compound & system & theory & remark & result \\
\hline
gaseous GaH2Et & name: ethyldihydridogallium & B2GP-PLYP-D3(BJ)//ωB97X-D3(BJ) & not checked against measurements & adiabatic ionization energy 8.72 eV; adiabatic electron affinity 0.08 eV; anion vertical detachment energy 0.74 eV \\
gaseous Ti(NMe2) & name: (dimethylamido)titanium & B2GP-PLYP-D3(BJ)//ωB97X-D3(BJ) & not checked against measurements; a ground state's spin is unsure; an electronic state is unsure & adiabatic ionization energy 5.89 eV \\
gaseous Bi & name: bismuth atom & ωB97M-V//ωB97X-D3(BJ) & not checked against measurements; an atom's spin-orbit lowering may be too small & adiabatic ionization energy 7.22 eV \\
gaseous CCl2BrI & name: bromodichloroiodomethane & CCSD(T)//ωB97X-D3(BJ) & the ion is at best metastable & adiabatic ionization energy 9.64 eV \\
gaseous CH2Cl2 & name: dichloromethane & r²SCAN-D4//ωB97X-D3(BJ) & - & adiabatic ionization energy 10.76 eV \\
gaseous GeFBr3 & name: tribromofluorogermane & r²SCAN-D4//ωB97X-D3(BJ) & not checked against measurements & adiabatic ionization energy 10.44 eV; vertical electron affinity 1.14 eV; adiabatic electron affinity 2.36 eV; anion vertical detachment energy 3.45 eV \\
gaseous GaCl(NEt2) & name: chloro(diethylamido)gallium & r²SCAN-D4//ωB97X-D3(BJ) & not checked against measurements; the ion is at best metastable & adiabatic ionization energy 6.75 eV \\
gaseous BHCl2 & name: dichloroborane & r²SCAN-D4//ωB97X-D3(BJ) & - & adiabatic ionization energy 10.91 eV \\
gaseous FeCl3 & name: iron trichloride & PBE0-D3(BJ)//ωB97X-D3(BJ) & not checked against measurements; a ground state's spin is unsure & adiabatic ionization energy 10.99 eV \\
gaseous AlMe(nPr) & name: methyl(propyl)aluminium & PBE0-D3(BJ)//ωB97X-D3(BJ) & - & adiabatic ionization energy 5.90 eV \\
gaseous SnCl3(PH3) & name: trichloro(phosphine)tin & ωB97M-V//ωB97X-D3(BJ) & not checked against measurements & adiabatic ionization energy 6.93 eV \\
gaseous NiPr2 & name: diisopropylaminyl radical & CCSD(T)//ωB97X-D3(BJ) & not checked against measurements & adiabatic ionization energy (the cation is rearranged) 5.12 eV; vertical electron affinity 0.55 eV; anion vertical detachment energy 0.95 eV \\
gaseous ZrCl2(dmp) & name: dichloro(3-dimethylaminopropyl)zirconium & ωB97M-V//ωB97X-D3(BJ) & not checked against measurements & adiabatic ionization energy 5.65 eV \\
gaseous ZrCl3(CO) & name: carbonyltrichlorozirconium & ωB97M-V//ωB97X-D3(BJ) & not checked against measurements & adiabatic ionization energy 7.24 eV \\
gaseous AlH(NMe2)2 & name: bis(dimethylamido)hydridoaluminium & r²SCAN-D4//ωB97X-D3(BJ) & not checked against measurements & adiabatic ionization energy 7.37 eV \\
gaseous W(iPr)F5 & name: pentafluoro(isopropyl)tungsten & ωB97M-V//ωB97X-D3(BJ) & not checked against measurements; DFT may falsely share the charge between the ion's pieces & adiabatic ionization energy (the cation is in loosely held pieces) 8.56 eV \\
gaseous Mo(CO)4(CNMe) & name: tetracarbonyl(methyl isocyanide)molybdenum & r²SCAN-D4//ωB97X-D3(BJ) & not checked against measurements & adiabatic ionization energy 7.60 eV; vertical electron affinity 1.29 eV; adiabatic electron affinity 1.68 eV; anion vertical detachment energy 2.03 eV \\
gaseous OsS & name: osmium monosulfide & CCSD(T)//ωB97X-D3(BJ) & not checked against measurements; a ground state's spin is unsure & adiabatic ionization energy 8.32 eV \\
gaseous GeHFCl2 & name: dichlorofluorogermane & PBE0-D3(BJ)//ωB97X-D3(BJ) & not checked against measurements & adiabatic ionization energy 11.24 eV; adiabatic electron affinity 1.34 eV; anion vertical detachment energy 3.24 eV \\
gaseous CpH & name: cyclopentadiene & r²SCAN-D4//ωB97X-D3(BJ) & - & adiabatic ionization energy 8.14 eV \\
gaseous TaCl4(NH3) & name: amminetetrachlorotantalum & ωB97M-V//ωB97X-D3(BJ) & not checked against measurements & adiabatic ionization energy 6.82 eV \\
gaseous GaCl2(NC4H8) & name: dichloro(pyrrolidino)gallium & ωB97M-V//ωB97X-D3(BJ) & not checked against measurements & adiabatic ionization energy 8.03 eV; adiabatic electron affinity 1.21 eV; anion vertical detachment energy 2.38 eV \\
gaseous Ni(MeCp) & name: (methylcyclopentadienyl)nickel & ωB97M-V//ωB97X-D3(BJ) & a ground state's spin is unsure & adiabatic ionization energy 6.71 eV \\
gaseous SiBr & name: bromosilylidyne radical & B2GP-PLYP-D3(BJ)//ωB97X-D3(BJ) & - & adiabatic ionization energy 7.23 eV \\